DFT results

Task: estimate the LDA result for InScN2 in P3m1.
Answer: computed band gap 1.56 eV

Q: What does HSE03 give for a sheet of GaSe?
A: The computed band gap is 2.50 eV.

Q: What does GGA-PBEsol give for HfZr<sub>2</sub>NbO<sub>8</sub> in P2/m, No. 10?
A: The volume is 10.6 Å³ per atom.

Q: What does HSEsol give for tetragonal thallium monosulfide in I4/mcm, No. 140 (at a pressure of 2 GPa)?
A: The computed smallest direct gap is 1.320 eV.
In the lab, TlS (TlS II, α-NaFeO2 type, R-3m) shows an optical gap of 1.0 eV (298 K, metastable high-pressure phase, measured at ambient pressure; approximate, ±0.1 eV, optical absorption).

Task: estimate the LDA result for GeSi<sub>2</sub>O<sub>6</sub> in C2, No. 5 (+1.6% strain applied along the [001] axis) (remark: doubtful).
Answer: hole mass (harmonic mean over directions) 3.541 m_e

Task: estimate the LDA result for TiMoS<sub>3</sub>Te in P3m1, No. 156.
Answer: magnetic moment 0.00 μB per atom

Q: What does RPBE give for BeMg<sub>3</sub>S<sub>3</sub>Se in R3m, No. 160?
A: The volume is 22.7 Å³ per atom.

Task: estimate the PBE+U result for SrGd<sub>2</sub>ZnSe<sub>5</sub> in I4/mcm, No. 140.
Answer: formation energy -1.81 eV per atom

Q: What does MS2 give for a freestanding sheet of HfZrBi<sub>2</sub>Br<sub>2</sub>?
A: The density of states within about 0.2 eV of the Fermi level is 0.506 states/eV per atom.

Q: What does GGA-PBEsol give for TiSi<sub>2</sub>O<sub>6</sub> in C222, No. 21?
A: The computed band gap is 4.21 eV.

Task: estimate the LAK result for Zr<sub>2</sub>CN in P3m1, No. 156.
Answer: density of states within about 0.4 eV of the Fermi level 0.235 states/eV per atom

Task: estimate the r²SCAN result for Tl<sub>2</sub>SrPbI<sub>6</sub> in C2/m, No. 12.
Answer: shortest distance from I to its first shell of neighbours 3.221 Å and longest distance from I to its first shell of neighbours 3.681 Å

Q: What does GGA-PBE give for Al<sub>3</sub>PAs<sub>2</sub> in I-4m2, No. 119?
A: The lowest optical phonon at the zone centre (negative if imaginary) is 92.40 cm⁻¹, the mean electronic relative permittivity is 9.065 and the long-wavelength refractive index (mean over directions) is 3.011.

Task: estimate the GGA-PBEsol result for Al2AsSb in P-4m2 (+2% biaxial strain in the (001) plane).
Answer: computed band gap 0.57 eV

Task: estimate the MACE-MPA-0 (machine-learned potential) result for cubic lead zirconate.
Answer: formation energy -2.54 eV per atom

Q: What does RPBE give for ordered Mg<sub>0.75</sub>Zn<sub>0.25</sub>O in Cmmm, No. 65?
A: The volume is 10.2 Å³ per atom.